Calculated properties

[r²SCAN with spin–orbit coupling] Bi₂Sr₅O₂ [P4/mmm, No. 123] (remark: The undoped crystal's own electrons and holes change the coefficient by 10 μV/K or more up to 10¹⁸ per cm³ at 600 K and up to 10¹⁹ at 900 K, and the second set's often at heavier doping and lower temperature too. Those values hang on the gap, and on giving electrons and holes the same relaxation time. r2SCAN usually makes a gap too narrow. HSE06 gives these bands a gap of 0.63 eV): undoped electrical conductivity over relaxation time at 300 K = 0.00011 ×10¹⁸ per Ω m s, undoped electrical conductivity over relaxation time at 600 K = 0.028 ×10¹⁸ per Ω m s, undoped electrical conductivity over relaxation time at 900 K = 0.23 ×10¹⁸ per Ω m s
[r²SCAN with spin–orbit coupling] Ag2Ti4O9 [C2/m], holes: peak relaxation-time-normalized power factor at 300 K = 10 ×10¹⁰ W/(m K² s), peak relaxation-time-normalized power factor at 600 K = 13 ×10¹⁰ W/(m K² s), peak relaxation-time-normalized power factor at 900 K = 14 ×10¹⁰ W/(m K² s)
[HSE06 with spin–orbit coupling] CaScO₅As [C2/c, No. 15], electrons in the conduction band: thermopower S with 1e+18 carriers/cm³ at 600 K = -492 μV/K, thermopower S with 1e+19 carriers/cm³ at 600 K = -297 μV/K, thermopower S with 1e+20 carriers/cm³ at 600 K = -124 μV/K
[r2SCAN] LaP₅ [P2₁/m, No. 11], at 300 K: third-order anharmonic force in classically sampled thermal configurations as a percent of the harmonic force = 17, four-phonon percentage of the total scattering rate of heat-carrying phonons = 9, wave-like tunneling share of κL in percent = 8
[r²SCAN with spin–orbit coupling] Sr₆Te₃SeS₂ [C2/m, No. 12]: Seebeck coefficient along the most conductive principal axis at 900 K without doping = -317 μV/K, 900 K undoped thermopower along the axis of second-highest σ = -298 μV/K, intrinsic Seebeck coefficient along the least conductive principal axis at 900 K = -797 μV/K
[r²SCAN+U] VMgLa₂O₆ [R3̄, No. 148]: nearest-neighbour V–O distance = 1.93 angstrom, nearest-neighbour Mg–O distance = 2.05 angstrom, nearest-neighbour La–O distance = 2.42 angstrom
[HSE06 with spin–orbit coupling] Cu₂GeS₃ [Imm2, No. 44], mobile holes (h⁺): thermopower S with 1e+18 carriers/cm³ at 300 K = 531 μV/K, thermopower S with 1e+19 carriers/cm³ at 300 K = 335 μV/K, thermopower S with 1e+20 carriers/cm³ at 300 K = 154 μV/K, thermopower S with 1e+21 carriers/cm³ at 300 K = 31 μV/K
[r2SCAN] SrZnV2O7 [P21/c]: root-mean-square displacement of vanadium atoms along a at 298 K = 0.082 angstrom, √⟨u_b²⟩ of V at 298 K = 0.072 angstrom, rms displacement of V along c at 298 K = 0.077 angstrom, root-mean-square displacement of oxygen atoms along a at 298 K = 0.112 angstrom, √⟨u_b²⟩ of O at 298 K = 0.100 angstrom, rms displacement of O along c at 298 K = 0.109 angstrom
[HSE06 with spin–orbit coupling] BaAgGaF6 [P312], electrons: thermopower S with 1e+18 carriers/cm³ at 300 K = -421 μV/K, thermopower S with 1e+19 carriers/cm³ at 300 K = -229 μV/K, thermopower S with 1e+20 carriers/cm³ at 300 K = -77 μV/K
[HSE06 with spin–orbit coupling] hexagonal WO₃ [P6/mmm, No. 191], electrons in the conduction band: thermopower S with 1e+18 carriers/cm³ at 600 K = -599 μV/K, thermopower S with 1e+19 carriers/cm³ at 600 K = -402 μV/K, thermopower S with 1e+20 carriers/cm³ at 600 K = -214 μV/K, thermopower S with 1e+21 carriers/cm³ at 600 K = -51 μV/K
[r2SCAN] BaI₂O₆ [C2/c, No. 15]: root-mean-square displacement of barium atoms along a at 298 K = 0.110 angstrom, √⟨u_b²⟩ of Ba at 298 K = 0.121 angstrom, rms displacement of Ba along c at 298 K = 0.107 angstrom, root-mean-square displacement of iodine atoms along a at 298 K = 0.104 angstrom, √⟨u_b²⟩ of I at 298 K = 0.125 angstrom, rms displacement of I along c at 298 K = 0.108 angstrom
[r2SCAN] MgSiAsP [Cc, No. 9]: hole Fröhlich polaron binding energy = 14 meV, electron polaron binding energy (Fröhlich model) = 13 meV